Calculated properties

compound & space group & system & theory & remark & result \\
\hline
a 2-atom Mo cluster on bare GaAs(110) & - & lowest form found, including any reaction with the surface & r2SCAN+rVV10 & this method missed its lab check; an atom lies within the surface; it reacts with the surface, and a lower structure may well be missing & excess energy per atom relative to the bulk metal 2.22 eV \\
unsupported 6-cation-layer (111) slab cleaved from ferroelectric o-ZrO2 (Pca21) & - & polar axis c, with 1 × (OH⁻ added on the positive face and H⁺ added on the negative face), doped with 1 Ge for Zr per 46 Å² cell, dopants in the outermost cation layer at the polarization's negative face & r2SCAN on r2SCAN+rVV10 geometries & not checked against measurements; includes a lasting rearrangement of the host & E_sol (from rutile GeO2, releasing m-ZrO2) 0.562 eV per Ge \\
uncovered, distorted (100) face of TaN in its cubic phase & - & O atom (bonded to C and Al, and to Ta of the surface) of intact adsorbed AlMe2(OiPr), adsorbed at a surface density of 0.65 × 10¹⁴ per cm² & PBEsol ΔSCF on r2SCAN+rVV10 geometries & not checked against measurements; the thin slab distorts; the surface is metastable, as it has a lower form; the slab is probably too thin, so it may be 0.4 eV off & core-level O 1s binding-energy shift (relative to O bonded to C and Al in gaseous AlMe2(OiPr), after adding the adsorbate-free surface's work function) -0.69 eV \\
the reaction SiH4* → SiH3* + H* on Si-terminated tetragonal MoSi2(112) precovered with 4.8 Cl per nm² & - & 1.24 nm² cell & r2SCAN+rVV10//rev-vdW-DF2 & the same calculation in rev-vdW-DF2 missed its lab check on clean surfaces' barriers; the saddle has no imaginary mode on a rigid slab & reaction barrier measured from the adsorbed reactant 0.13 eV; TS energy shift, covered minus clean surface, gas-referenced -0.25 eV \\
C & Fd-3m & Sc on C's site, charge 0, spin 1/2, about Cs symmetry, nucleus: C with 3 C at 1.46 to 1.51 Å and 1 Sc at 1.86 Å, with the most spin, mean of 2 alike & DD-PBE0 on HSE06 geometries & - & isotropic ¹³C hyperfine coupling constant 39.7 MHz; anisotropic ¹³C HFC A_aniso (A∥ = A_iso + 2A_aniso) 38.9 MHz; Voronoi spin population of the atom 0.301 electrons \\
AlClI3 adsorbed on Al-terminated Ni2Al3(10-11) & - & - & rev-vdW-DF2 & this method missed its lab check; an adsorbate has partly split; some starts fell apart, so it may be short-lived & E_form using solid Al and HCl, HI and H2 gases as references -7.18 eV \\
isolated W adatom on the bare NiAl(110) surface & - & - & RPBE & the same calculation in r2SCAN+rVV10 missed its lab check on metal adatoms & adsorption energy referenced to the isolated gas-phase atom (negative if bound) -3.729 eV \\
TiN/AlN/TiN stack in short circuit ((0001)-oriented wurtzite film, Ti-terminated (111) electrodes) & - & 8 cation planes thick, rock-salt TiN strained to fit the film, abrupt single-domain model, with 1 N added for each outermost cation at its top interface, at the top electrode & LDA on r2SCAN+rVV10 geometries & the same calculation in r2SCAN+rVV10 missed its lab check; an electrode reconstructed; includes any change in the interface's bonding & ferroelectric modulation of the electron barrier height (polarisation away from minus towards the electrode) 0.65 eV \\
a-InGaZnO (In:Ga:Zn = 5:1:3) & - & O atom (bonded to 2 In and 2 Zn; 3.79 Å from the defect) at an O vacancy holding two H (charge 0; as two H on metals; the missing O was bonded to 2 In and 2 Zn; nearest metals In at 2.1 Å, Zn at 2.3 Å, In at 2.4 Å, Zn at 2.6 Å and Zn at 3.7 Å) & DFT (r2SCAN) & not checked against measurements; a learned potential made the glass; with the core hole its sign may differ & initial-state contribution to the O 1s binding energy shift from the average over O atoms in the defect-free film -0.30 eV; change in the atom's initial-state O 1s binding energy on introducing the defect -0.02 eV \\
clean strained-Si (001) surface (2×1, +1.5% in-plane strain) & - & neutral Bi atom on Si's site, 2.44 nm² simulation cell & r2SCAN+rVV10 & this method missed its lab check; the reference's carrier lies at the surface, so it depends on that one's depth & E_seg(9→6), negative = favourable -0.14 eV \\
germanium-I & - & beryllium on a lattice site, charge-state-specific ground-state geometry & DFT (r2SCAN) & - & principal value of the isotropic elastic dipole tensor, P, for q = -2 and EF = E_VBM (positive = expansive) -4.5 eV \\
otherwise H-passivated Si(001)-2×1 surface & - & reaction SiCl4(g) → SiCl3* + Cl* (dissociative adsorption) at neighbouring atoms of two dimers in one row (bare Si and bare Si), 2.36 nm² simulation cell & rev-vdW-DF2//r2SCAN+rVV10 & r2SCAN+rVV10 missed its lab check on barriers & activation energy with respect to the adsorbed reactant 0.25 eV; ΔE‡ measured from the infinitely separated reactants -0.14 eV; reverse reaction barrier 2.54 eV; overall energy barrier (largest rise from any state to a later one) 0.25 eV \\
hydroxylated monoclinic HfO2(-111), with 2.3 terminal OH and 2.3 bridging OH per nm² & - & band of the O-H stretch of hydrogen-bonded OH bonded to two Hf (the higher in wavenumber of 2 such; one mode per cell) at the reacting site after the step O-H* + Si2Cl6 → O-Si(SiCl3)Cl2* + HCl (SiCl3 = trichlorosilyl), 1.3 nm² cell & rev-vdW-DF2 & not checked against measurements; the product may have lower forms & integrated IR absorption intensity per cell, polarised along the surface normal 54 km/mol \\
α-Ga2O3 (R-3c) with Al on 1.56% of the Ga sites (6.5×10²⁰ cm⁻³) & - & periodic array of neutral dopants, at the undoped r2SCAN lattice, no spin-orbit coupling & DFT (r2SCAN) & not checked against measurements & number of mobile carriers per dopant in the bands of the host 0.00 \\
Mg on the Si sublattice at the (131) twin in C54 TiSi2 & - & 1.37 at./nm² of solute, a < b < c & RPBE & not checked against measurements & segregation energy at the most favorable site relative to the corresponding bulk TiSi2 site, negative if segregating -0.65 eV \\
an O vacancy near the interface of SiO2 on Si0.5Ge0.5(001) strained to Si & - & 5.7 Å into the amorphous SiO2 from interface 1, total charge 0, reaction: Si-Si + H2 → Si-H + H-Si & r2SCAN + harmonic transition-state theory & one path at one site in one model; the reactants have a lower arrangement; only H's modes are counted; no tunnelling; not checked against measurements & H/D KIE for the forward step at 125 °C 2.3; H/D KIE for the forward step at 400 °C 2.1 \\